Ba₃BiO [Pm3̄m, #221], In at the Bi position (In_Bi), substituted fraction x = 1/8
functional: AM05
remark: doubtful: it includes the strain energy of another functional's geometry
substitutional energy: 0.81 eV

AgCuF6 [R-3], (11-20) surface, 7.9 Å film
functional: hybrid DFT (HSE06)
theoretical direct gap Eg,dir: 1.321 eV
maximum local spin moment: 0.066 μ_B

Y₂ZnSn [P2₁/m, #11], (0 1 0) facet, 6.3-Å-thick slab
functional: DFT (r2SCAN)
DOS within ~0.2 eV of EF: 0.841 states/eV per atom

Ag [Fm3̄m, #225], (3 1 1) facet, 7.3-Å-thick slab
functional: DFT (r2SCAN)
mean NN distance: 2.827 angstrom
separation of the film's two opposite outermost atomic planes: 5.948 angstrom
smallest interatomic separation: 2.823 angstrom

Ba3In2Ge2 [Immm], (010) surface, 10.1 Å film
functional: hybrid DFT (HSE06)
remark: doubtful: it includes the strain energy of another functional's geometry
surface energy per unit area: 0.65 J m⁻²

ZrTa4 [I4/m], Sc substituting for Ta, 1 in 20
functional: DFT (PBEsol)
substitutional energy: 0.48 eV

La₂Au₄ZnGa₃ [P4̄m2, #115]
functional: DFT (PBEsol)
DOS within ~0.4 eV of EF: 0.578 states/eV per atom

Mg₂YAu₂ [I4/mmm, #139]
functional: PET-OMat-S (machine-learned potential)
remark: without LO-TO splitting
highest phonon wavenumber at q = 0 (without LO–TO splitting): 317 cm⁻¹